PBE+D3(BJ) predicts that ScPd5I2 (space group I4/mmm) has a lattice constant a of 4.046 Å, a lattice constant c of 19.52 Å, a density of 8.633 g/cm³, a mean distance to the nearest neighbour of 2.735 Å and a mean spacing of the layers of 9.761 Å.
DFT (PBEsol) predicts that a neutral missing Hf atom (site 2 of 2) in ZrHf₃O₈ (space group Pmm2, #25) (24 atoms per supercell, pure elements as reference) (remark: doubtful) has a formation energy of 16.60 eV.
DFT (r2SCAN) predicts that the (10-10) face of In₆SbAs₂P₃ (space group P31m, #157) (6.5 Å thick layer) has an electron affinity of 4.20 eV.
DFT (r2SCAN) gives the (010) face of PdPtGe₂ (space group Pmc2₁, #26) (12.3 Å thick layer) a theoretical band gap of 0.00 eV.
DFT (PBE) predicts that the (11-20) surface of hexagonal CsMgCl3 (space group P63/mmc) (7.5 Å film) has an ionization potential of 6.78 eV.
PBE0 gives AlBP₂ (space group P-4m2, #115) a theoretical band gap of 2.17 eV.
PET-OMAD-S (machine-learned potential) gives YLuAsBi (space group R3m, #160) a bulk modulus of 61 GPa.
DFT (PBEsol) predicts that the (11-20) surface of FeCo2 (space group P-6m2) (7.3 Å film) has a surface energy of 2.69 J/m2.
Experiment gives Ti (P63/mmc) a work function of 4.3 eV. DFT (PBE) predicts that the (11-20) surface of α-Ti (space group P63/mmc) (10.3 Å film) has a work function of 3.20 eV.
DFT (PBE) predicts that a (110)-cut slab of FeNi (roughly 9 Å in thickness, a {100} face of the cubic parent, outermost iron substituted with ruthenium) has a work function of 4.84 eV.
DFT (PBEsol) predicts that Na4TlF4Br (space group C2/m) has a volume of 16.5 Å³/atom.
r²SCAN+D3(BJ) gives a neutral missing Si atom (site 2 of 2) in ZrHfSi₂O₈ (space group I-4m2, #119) (36 atoms per supercell, pure elements as reference) (remark: doubtful: it includes the strain energy of another functional's geometry) a formation energy of 16.18 eV.
DFT (PBE) predicts that the (11-20) face of SiGe (space group P-6m2, #187) (11.7-Å-thick slab passivated with hydrogen) (remark: doubtful: it includes the strain energy of another functional's geometry) has a surface energy relative to the bulk and H2 molecules of 0.249 J/m².
DFT (PBEsol) gives vanadium at the Mo position (site 1 of 3) in Mo₆WC₇ (space group P-6m2, #187) (5.56% V doping) a density of states within about 0.4 eV of the Fermi level of 0.244 states/eV per atom.
Experimentally, Si3N4 (amorphous) has a band gap of 5.0 eV (stoichiometric). hybrid DFT (HSE06) predicts that beta-Si₃N₄ (space group P6₃/m, #176) has a theoretical band gap of 5.75 eV.
PW91 gives Al₂Ni₃Ti₃ (space group Pm, #6) a density of states within about 0.4 eV of the Fermi level of 0.973 states/eV per atom.
Experimentally, HgSe (F-43m) has a formation enthalpy of -59.413 kJ/mol (sphalerite, 298 K). DFT-LDA predicts that tiemannite (HgSe) (remark: doubtful: it includes the strain energy of another functional's geometry) has a formation energy of -0.16 eV/atom.
SevenNet-0+D3(BJ) (machine-learned potential) predicts that NbTaLi₂O₆ (space group R3, #146) has a highest zone-centre vibration of the computed cell of 871.5 cm⁻¹ and an energy of mixing from LiTaO3 and LiNbO3 in the R3c structure of 1.016 meV/atom.
DFT (r2SCAN) predicts that a neutral O vacancy (4-fold site) in HfO2 (space group Pca21) (24-atom cell) has a mean outward shift of the defect site's first shell of neighbours of -0.008 Å and a largest shift of a host atom of 0.068 Å.
DFT (r2SCAN) gives CuSr₂O₄ (space group I4/mmm, #139) a theoretical band gap of 0.00 eV.
rev-vdW-DF2 predicts that Mo₂WNbS₈ (space group Pmm2, #25) has a formation energy of -1.08 eV/atom.
HSE06@PBE predicts that the (100) face of Pb₂SSe (space group P4/nmm, #129) (8.6 Å thick layer) has an electron affinity of 3.23 eV.
DFT (PBEsol) predicts that the (100) face of NbPSe (space group Immm, #71) (6.9 Å thick layer) has a surface energy of 1.44 J/m2.
PET-OMAD-S+D3(BJ) (machine-learned potential) predicts that a neutral Mg-on-Zn antisite defect in ZnHgMgTe₃ (space group P3m1, #156) (24 atoms per supercell, pure elements as reference) has a formation energy of -0.95 eV.
DFT (r2SCAN) predicts that C at the H position in fluorite-type LuH₂ (1/16 substitution) has a density of states within about 0.4 eV of the Fermi level of 0.130 states/eV per atom.
PET-OMat-S (machine-learned potential) predicts that Cl substituting for Se in MoNbS2Se2 (space group P-6m2) (1 in 8) (remark: doubtful: it includes the strain energy of another functional's geometry) has a substitution energy of -1.18 eV.
TPSS gives Fe at the Ir position in IrSi (space group P2₁3, #198) (1/16 substitution) (remark: doubtful: it includes the strain energy of another functional's geometry) a substitution energy of 0.63 eV.
DFT (PBE) gives NbTaSc₂N₄O₂ (space group Amm2, #38) (remark: doubtful) a hole mass (harmonic mean over directions) of 0.597 m_e.
r²SCAN+D4 gives an isolated sheet of BiSbTe₃ (space group R3m, #160) (1L nanosheet) (remark: doubtful) an ionization potential of 5.27 eV.
DFT (r2SCAN) predicts that WMoO₆ (space group P4mm, #99) has a volume of 14.1 Å³/atom.
r²SCAN+D3(BJ) gives Si₂CSn (space group I-42d, #122) a bulk modulus of 119 GPa.
DFT (PBEsol) predicts that the (100) face of Pt₂Si (space group I4/mmm, #139) (3.9 Å thick layer) has a surface energy of 1.80 J/m2.